In2AlAs3 in Cm by PBEsol => density 5.062 g/cm³, mean distance to the nearest neighbour 2.543 Å, lattice constant a 15.58 Å, lattice constant b 4.201 Å, lattice constant c 10.03 Å, β of the conventional cell 105.8 °
Ni3Te4 in R-3m by PBEsol+DMFT => largest lasting moment of a d shell in the paramagnet 0.145 μB, largest instantaneous moment of a d shell 1.010 μB, mass enhancement of the quasiparticles 1.297
niobium disulfide in R-3m by rev-vdW-DF2 => density of states within about 0.2 eV of the Fermi level 0.637 states/eV per atom, mean Fermi velocity 4.170 10⁵ m/s
Sr4In2Cu6Sn3Ge5 in Fmm2 by PBEsol => volume 20.6 Å³ per atom
P3Cl14Br in I4/m, -1% uniaxial strain along [110] by r2SCAN (remark: doubtful) => hole mass (harmonic mean over directions) 5.188 m_e
NiSiP2 in R3m by BEEF-vdW (remark: doubtful: it includes the strain energy of another functional's geometry) => energy relative to the P-4m2 order 27.63 meV/atom
IrGe in P2_13 by PBEsol => density of states within about 0.2 eV of the Fermi level 0.163 states/eV per atom
In5Ga3P4As4 in R3m by PET-MAD-S 1.6 (machine-learned potential) => formation energy -0.38 eV per atom